Q: What does r2SCANh give for Sn$_{3}$GeO$_{8}$ (Pmmm, #47)?
A: The calculated smallest direct gap is 2.517 eV.